gas-phase reaction Sn(nBu)Cl3 → SnHCl3 + C4H8, C4H8: 1-butene by CCSD(T)//PBE0-D3(BJ) (remark: not checked against measurements) => single-step barrier height in enthalpy at 298 K 289.2 kJ mol⁻¹
In-Ga-Zn oxide (amorphous, 4:2:3 metal atomic ratio), O atom (bonded to 3 In and 1 Zn; 2.77 Å from the defect) at interstitial H (charge -1; as H on metal; nearest metals In at 1.9 Å, In at 1.9 Å, Zn at 3.5 Å, Zn at 3.5 Å and In at 3.6 Å) by HSE06 on r2SCAN geometries (remark: such values missed their lab check; a learned potential made the glass; usually not the lowest form at this charge; includes a lasting rearrangement of the glass) => C_Q(¹⁷O) 4.38 MHz
gaseous InHI2⁺, doublet, cation of: hydridodiiodoindium by ωB97X-D3(BJ) => q_Hirshfeld(In) 0.66 e, q_Hirshfeld(H) -0.02 e, Hirshfeld charge q(I) per atom 0.18 e, Hirshfeld Nα − Nβ for the In atom 0.01, Hirshfeld Nα − Nβ for the H atom 0.00, Hirshfeld atomic spin population of each I 0.50
wurtzite GaN with 25% Ca and 12.5% Ta on the cation sublattice, stress-free, one quasi-random Ga30Ca12Ta6N48 cell, single domain by LDA (remark: the same calculation in r2SCAN+rVV10 missed its lab check; functionals disagree widely) => piezoelectric strain constant d33 8.9 pm/V, d33,f (clamped film, along c) 3.59 pm/V